Simulation summary

* a single Bi adatom on Rh(100): r2SCAN+rVV10 (remark: the program warned about an electronic state) d_min(adatom–Rh) at the saddle point of the lowest-energy hopping path 2.57 Å, h_TS of the easiest hop (zero at the clean surface's outermost atom) 2.16 Å, QTAIM (Bader) charge at the saddle point of the lowest-barrier hop 0.43 e, adatom local spin magnetic moment, magnitude, by Hirshfeld analysis at the saddle of the minimum-barrier hop 0.00 Bohr magnetons